compound & space group & case & theory & remark & result \\
\hline
InGaZnO4 & P2/m, monoclinic & W-for-In substitution adjacent to a vacancy on the Ga sublattice, cation-ordered structure, lowest-energy configuration for each charge state & HSEsol & not checked against measurements & (2+/+) charge transition level above the VBM 0.59 eV; pressure coefficient of ε(+2/+1) − EV -14 meV/GPa; pressure derivative of the (+2/+1) level depth below the conduction-band minimum 37 meV/GPa \\
O-covered Ru(0001) at a coverage of 1.3 O atoms/nm², starting from the clean surface & - & in-plane supercell area: 0.76 nm2 & r2SCAN+rVV10 & this method missed its lab check on level shifts & E_vac − EF 5.16 eV; work function change relative to the unmodified surface 0.08 eV \\
Mo(110), with half a layer of O in threefold hollows (2×1) & - & surface Mo atom (bonded to O and 10 Mo, and to N of the adsorbate; 0.9 Å below the adsorbate-free surface's top heavy atom; one of 2 alike) beside the adsorbed product of the step Ti(NMe2)4 → Ti(NMe2)3* + NMe2*, coverage 0.89 per nm² & RPBE ΔSCF on r2SCAN+rVV10 geometries & its lab check passed, but had no case like this; the product may have lower forms & Mo 3d5/2 core-electron binding energy (CEBE) from EF on a scale anchored to one measured line 227.98 eV; ΔEB(Mo 3d5/2) relative to the substrate line 0.09 eV \\
cubic rocksalt (B1) AlN with 16.7% gadolinium substitution on the cation sublattice & - & unstressed, disorder represented by a single Al40Gd8N48 quasirandom cell & r2SCAN+rVV10 & - & effective coordination number (ECN) of Al 5.2; average first-shell bond length of Al 2.031 Å; effective coordination number (ECN) of Gd 5.7; average first-shell bond length of Gd 2.309 Å; effective coordination number (ECN) of N 4.9; average first-shell bond length of N 2.054 Å \\
gas-phase dissociative ionization e⁻ + ReO(NMe2) → ReO + NMe2⁺ + 2 e⁻ & - & - & r2SCAN-D4//ωB97X-D3(BJ) & not checked against measurements; a ground state's spin is unsure; lacks the spin-orbit correction; the ion is taken intact, though it has a lower isomer & reaction threshold energy from thermochemistry at 0 K 12.63 eV \\
monoclinic-phase HfO2(001) capacitor with Ti3AlC(001) electrodes & - & Al atom (bonded to 8 Ti at 2.79 to 3.01 Å and 1 Hf at 3.12 Å; in the electrode's outer plane) in a stack & PBEsol ΔSCF on r2SCAN geometries & atoms' shifts narrowly missed their lab check; one small model of the interface; the stack's own moments are left out & BE(Al 2p) from the Fermi level after calibration against a single measured line 72.40 eV \\
TiSi(210) surface reaction SiHCH3* → SiCH3* + H* (Si-terminated slab, cell edges b < c < a) & - & - & optB88-vdW//rev-vdW-DF2 & not checked against measurements & ΔEr (each adsorbed species calculated separately) 0.40 eV \\
hydroxylated monoclinic HfO2(-111), with 2.3 terminal OH and 2.3 bridging OH per nm² & - & C atom (bonded to 3 H and Si; one of 6 alike) of intact adsorbed SiMe3(NHSiMe3), coverage 0.76 per nm² & r2SCAN ΔSCF on r2SCAN+rVV10 geometries & its lab check passed, but had no case like this & C 1s XPS binding energy referred to the vacuum level of the surface before adsorption and calibrated to a single measured peak 289.29 eV \\
Gd-doped monoclinic ZrO2 (P21/c) with Gd on 6.25% of cation sites and charge-compensating vacancies on 1.56% of O sites & - & Zr30Gd2O63 SQS supercell, one configuration, matched to the polar phase's (001) plane at +3% biaxial strain, own lowest-energy orientation & DFT-PBEsol & not checked against measurements & mean strain-clamped static permittivity, electronic plus ionic 20.7; low-frequency clamped dielectric constant normal to the film, long and twofold axes in-plane 22.6; average high-frequency dielectric constant ε∞ 5.19; smallest principal component of the clamped static dielectric tensor 18.0; second-largest principal static permittivity at constant strain 21.6; maximum principal static dielectric constant, strain-clamped 22.7 \\
sodium–silicon neutral-atom pair in isolation & - & lowest state found, E(AB) − E(A) − E(B) & scalar-relativistic CCSD(T) & not checked against measurements & interaction potential at an internuclear distance of 0.1 Å 11452.1 eV; interaction potential at an internuclear distance of 0.125 Å 8043.7 eV; interaction potential at an internuclear distance of 0.15 Å 5944.7 eV; interaction potential at an internuclear distance of 0.2 Å 3536.2 eV; interaction potential at an internuclear distance of 0.25 Å 2235.1 eV; interaction potential at an internuclear distance of 0.3 Å 1479.7 eV \\
θ-CuAl2 & I4/mcm & Au on Cu's site & DFT-PBEsol & not checked against measurements & lowest eigenvalue of the elastic dipole tensor (positive for lattice expansion) 5.3 eV; intermediate principal elastic dipole component (sign convention: positive = expansive) 5.3 eV; largest principal value of the elastic dipole tensor (positive for lattice expansion) 7.4 eV \\
substitutional nitrogen impurity (N_O) in an amorphous oxide of In and Zn in the atomic ratio 5:1 & - & at the oxygen site bound to zinc at 1.86 and 1.98 Å and to indium at 2.04 Å before defect formation & DFT-r2SCAN & a learned potential made the glass; not checked against measurements, and a related check on crystals missed; one site in one model; in a larger cell the conduction band may take its electrons & ΔE_rxn of O vacancy filling (½N2 reference, charge 0 → -1, EF = EC, negative when favored) 2.69 eV; ΔE_rxn of O vacancy filling (½N2 reference, charge +2 → -1, EF = EC, negative when favored) 2.28 eV \\
isolated neutral Si–Si diatomic system & - & unrestricted formalism, lowest electronic state obtained & scalar-relativistic r2SCAN & - & N↑ − N↓ at 1.3 Å separation 0.00; N↑ − N↓ at 1.4 Å separation 0.00; N↑ − N↓ at 1.5 Å separation 0.00; N↑ − N↓ at 1.6 Å separation 0.00; N↑ − N↓ at 1.8 Å separation 2; N↑ − N↓ at 2 Å separation 2 \\
polar orthorhombic (Pca21) HfO2 with La on 3.12% of the cation sites and F on 1.56% of the anion sites & - & stress-free, one quasi-random Hf31LaO63F cell & r2SCAN+rVV10 & - & cell volume per cation 33.51 Å³; average anion off-centering along the polar direction, relative to the fluorite sites 0.287 Å \\
NH3 adsorbate on a clean In0.5Ga0.5As(110) substrate & - & undissociated, 0.69 molecules/nm² & r2SCAN+rVV10 & this method missed its lab check; the alloy is an ordered stand-in & adsorption energy E_ads (negative = exothermic) -1.29 eV \\
NbPdSi & Pnma, orthorhombic & r²SCAN geometry, b < a < c setting & HSE06 + Boltzmann transport with a constant mean free path & the same calculation in r2SCAN missed its lab check & ordinary low-field Hall coefficient RH for B ∥ a at 295 K (negative for electrons) -3.60 ×10⁻¹⁰ m³/C; low-field Hall coefficient R0 for H ∥ b at T = 295 K -4.38 ×10⁻¹⁰ m³/C; ordinary part of the weak-field Hall coefficient at 295 K for H//c (RH < 0 if electron-like) -2.08 ×10⁻¹⁰ m³/C; ordinary ⟨RH⟩ (295 K, B → 0, orientation average) -3.35 ×10⁻¹⁰ m³/C \\
C & Fd-3m, cubic & [100] tensile test at a constant confining pressure of 8 GPa, other stresses relaxed, stress and strain measured from the hydrostatically compressed state & DFT-r2SCAN & - & deformation enthalpy at 45% elongation 2592.5 meV per atom \\
scandium–antimony neutral-atom pair in isolation & - & unrestricted formalism, lowest electronic state obtained & scalar-relativistic MP2 & unlike r2SCAN's & N↑ − N↓ at 1.4 Å separation 0.00; N↑ − N↓ at 1.5 Å separation 0.00 \\
SiO2 (amorphous, Si-CH3 coverage 4.1 nm⁻²) & - & Cl atom (bonded to Si of the surface) of reacted Cl2 (split into CH3Cl (with CH3 from the slab, with no bond to the surface) and Cl (on Si)), adsorbate coverage of 0.69 per nm² & HSE06 ΔSCF on r2SCAN+rVV10 geometries & not checked against measurements; one small patch, and a learned potential made the glass; other products may be lower & Cl 2p3/2 core-level shift (CLS) from Cl bonded to Cl in the free Cl2 molecule -2.48 eV \\
an intermediate of the gas-phase ligand exchange Cu(acac)2 + AlH(CH3)2 → CuH(acac) + Al(acac)(CH3)2 & - & doublet, with both the old and the new bonds; acac: acetylacetonate & ωB97X-D3(BJ) & - & entropy relative to the separated reactants at 298 K and 1 bar -168.2 J/(mol K); Cu–Al distance for the extra bond between the two reactants 2.68 Å; MBO of the extra Cu–Al bond between the two reactants 0.24; Hirshfeld group charge Q of the atoms originating from the first reactant 0.17 e; α minus β electron population on the first reactant's atoms 0.88 \\
Si(100)-(2×1):F with F–Si–Si–F dimers & - & O atom (in C5H13AlO; bonded to C and Al, and to Si of the surface) of reacted AlMe2(OiPr) (turned into C5H13AlFO (with F from the slab, on Si)), adsorbate coverage of 0.85 per nm² & r2SCAN on r2SCAN+rVV10 geometries & other products may be lower & Bader effective charge of oxygen in the ground state -1.45 e; Bader atomic charge q(O) in the core-hole final state, hole charge counted -0.87 e; Bader electrons gained by the adsorbate upon core-hole creation (overestimates the charge transfer) 0.19 \\
an O vacancy near the interface of amorphous Al2O3 on amorphous InGaZn4O7 & - & 1.0 Å into the amorphous InGaZn4O7 from interface 1, at a site bonded to 1 Al + 2 Ga + 1 Zn, Fermi level at the VBM of amorphous InGaZn4O7, against O2 molecules & DFT-HSE06 & one site in one model; not converged with the cell's size; not checked against measurements & formation energy, charge state +1 2.38 eV; formation energy, charge state 0 4.26 eV \\
gas-phase dissociation CFCl2Br⁺ (in loosely held pieces) → CCl2Br⁺ + F & - & - & ωB97M-V//ωB97X-D3(BJ) & not checked against measurements & dissociation energy at 0 K 2.08 eV \\
cleavage by aqueous OH⁻ of the Si–N bond in the hydrogen-rich nitride or polysilazane cluster model SiH(NH2)2-NHSiH3 & - & 3 additional explicit water molecules, 1 M etchant, associative mechanism & r2SCAN-D4/SMD//B3LYP-D4 & this method missed its lab check & product-complex free energy at 25 °C, referenced to the free reactants -32.6 kJ/mol \\
gas-phase dissociative electron attachment e⁻ + SnCl2(NHMe2) → SnCl2⁻ + HNMe2 & - & - & r2SCAN-D4//ωB97X-D3(BJ) & not checked against measurements & reaction threshold energy from thermochemistry at 0 K -0.48 eV \\
fcc Ir & Fm-3m, cubic & migration of the Ga_Ir–V_Ir pair, path: the lowest for long-range travel & RPBE & the same calculation in PBEsol missed its lab check & ΔVm (> 0 if the migration barrier rises under compression) 2.5 Å³; dE_m/dε for in-plane biaxial strain, (111) plane (ε > 0 in tension, min. over orientations) -140 meV/%; biaxial strain sensitivity of the activation energy for migration, (111) plane, tension positive, signed maximum over orientations -57 meV/%; minimum strain derivative of the migration barrier over orientations, uniaxial stress along [100] (tensile strain positive) -132 meV/%; largest (most positive) strain coefficient of the migration energy among orientations, under uniaxial tension along [100] 31 meV/% \\
aqueous cleavage of the Ge-O bond of GeH3-OH by H2O2 (keeping its O-O bond) & - & 3 additional explicit water molecules, 1 M etchant, associative mechanism & PBE0-D3(BJ)/SMD//B3LYP-D4 & this method missed its lab check; no saddle was found, so a constrained structure stands in for it & ΔG‡(TS2) with respect to the separated reactants for Ge–O bond scission at 25 °C 32.5 kJ/mol \\
(001)Si/SiO2 structure & - & Si atom (bonded to 4 O at 1.61 to 1.64 Å; 2.0 Å into the amorphous SiO2 from the interface) in a stack & PBEsol ΔSCF on HSE06 geometries & atoms' shifts narrowly missed their lab check; one small model of the interface; the frozen core made Si's shifts 12% too large in test molecules; includes this model's interface dipole & ΔBE(Si 2p) vs. the mean in the Si interior 3.92 eV; initial-state ΔBE(Si 2p) vs. mean line in the Si interior 1.91 eV; Si 2p binding-energy shift due to final-state effects (reference: average line inside the silicon) 2.01 eV \\
Al & Fm-3m, cubic & randomly located oxygen interstitial defects (O_i), defect-to-lattice-site ratio 2.9:100, frozen ions, orientationally averaged & PBEsol + Kubo-Greenwood & not checked against measurements & residual electrical resistivity 8.5 μΩ-cm; ρ_res/c (c = defect concentration) 2.9 μΩ cm per % of sites \\
gas-phase reaction AlMeCl2(CO) → AlMeCl2 + CO & - & - & a collision-limit estimate on r2SCAN-D4//PBE0-D3(BJ) & not checked against measurements & upper-limit estimate of log10(k∞ / s⁻¹) at T = 200 °C 11.9; upper-limit estimate of log10(k∞ / s⁻¹) at T = 300 °C 12.8 \\
the aqueous equilibrium [Mn(HO2)(H2O)5]⁺ + HO2⁻ ⇌ [Mn(HO2)2(H2O)4] + H2O & - & ligand, in any protonation state: peroxide & PBE0-D3(BJ)/SMD//B3LYP-D4 with no outer waters & the same calculation in ωB97M-V/SMD missed its lab check; the method's mean absolute error on like measurements is 8.8 log units & log10 of the stability constant at 25 °C 6.7 \\
rhombohedral AlF3 & - & - & rev-vdW-DF2 & not checked against measurements & heat of formation at 298 K from solid aluminum and F2 gas at 1 bar, with harmonic phonons -3.653 eV per atom \\